Calculated properties

Al4Mo3W2 (space group P-3m1, No. 164) by PBEsol → density of states N(E) averaged over approximately E_F ± 0.2 eV 0.896 states/eV per atom
Ba2NiPdSb2 (space group P-6m2, No. 187), +2.4% biaxial strain in the (0001) plane, other dimensions held by r2SCAN → density of states N(E) averaged over approximately E_F ± 0.2 eV 0.704 states/eV per atom, spin polarisation of the electronic states near the Fermi level -41.66 %, maximum atom-resolved spin moment 0.448 Bohr magnetons, strain energy 15.06 meV/atom, mean in-plane stress (negative in compression) 3.278 GPa
AuPtSb2 (space group P-3m1, No. 164) by rMS-RPBEl → density of states N(E) averaged over approximately E_F ± 0.2 eV 0.434 states/eV per atom, average band velocity magnitude at E_F 6.756 10⁵ m/s
Bi2GaTi3Zr3 (space group P-62m, No. 189) by vdW-DF3-opt2 → density of states N(E) averaged over approximately E_F ± 0.2 eV 0.346 states/eV per atom
Au2Ag3 (space group R-3m) by PBEsol → density of states N(E) averaged over approximately E_F ± 0.2 eV 0.268 states/eV per atom
La3N2Sn (space group I4/mmm, No. 139), at 2 GPa by HSE12s → density of states N(E) averaged over approximately E_F ± 0.2 eV 0.364 states/eV per atom
MnNb5 (space group P4/mmm, No. 123), +1% uniaxial strain along [100] by optB88-vdW → density of states N(E) averaged over approximately E_F ± 0.2 eV 0.971 states/eV per atom
ordered Ta0.2Nb0.8 (space group C2/m, No. 12) by GAM → density of states N(E) averaged over approximately E_F ± 0.2 eV 1.466 states/eV per atom
FeIn (space group P6/mmm, No. 191), spins parallel by r2SCAN → density of states N(E) averaged over approximately E_F ± 0.2 eV 0.528 states/eV per atom, spin polarisation of the electronic states near the Fermi level -38.22 %, maximum atom-resolved spin moment 2.586 Bohr magnetons
Ag5Mg4Zr (space group P4/mmm, No. 123), +1% biaxial strain in the (110) plane, other dimensions held by r²SCAN+rVV10 → density of states N(E) averaged over approximately E_F ± 0.2 eV 0.467 states/eV per atom
NbMoNi2Co4 (space group Cmmm) by PBEsol → density of states N(E) averaged over approximately E_F ± 0.2 eV 0.801 states/eV per atom, spin polarisation of the electronic states near the Fermi level -19.45 %, maximum atom-resolved spin moment 0.108 Bohr magnetons
C4Cr2TaZr (space group P2/m, No. 10) by PBEsol (remark: not the ground state) → density of states N(E) averaged over approximately E_F ± 0.2 eV 0.682 states/eV per atom, spin polarisation of the electronic states near the Fermi level 47.06 %, Voigt–Reuss–Hill shear modulus 164.4 GPa, VRH Young's modulus 407.9 GPa, maximum atom-resolved spin moment 1.537 Bohr magnetons, Poisson's ratio (Hill) 0.240
AlNiO6Sc2 (space group R3, No. 146) by PBEsol+SOC → density of states N(E) averaged over approximately E_F ± 0.2 eV 0.421 states/eV per atom, maximum atom-resolved spin moment 0.743 Bohr magnetons, maximum magnitude of the site-projected orbital moment 0.055 Bohr magnetons
Ti4TaAl5 (space group P4/mmm), -0.8% biaxial strain in the (001) plane by SCAN+rVV10 → density of states N(E) averaged over approximately E_F ± 0.2 eV 0.695 states/eV per atom
ZrS (space group P4/nmm), -1.5% biaxial strain in the (110) plane by HSE06 → density of states N(E) averaged over approximately E_F ± 0.2 eV 0.464 states/eV per atom
CoNi6Pt (space group P-6m2, No. 187) by r2SCAN → density of states N(E) averaged over approximately E_F ± 0.2 eV 1.423 states/eV per atom, spin polarisation of the electronic states near the Fermi level -79.04 %, Voigt–Reuss–Hill shear modulus 56.82 GPa, VRH Young's modulus 156.9 GPa, elastic stiffness c11 296.3 GPa, elastic stiffness c12 218.1 GPa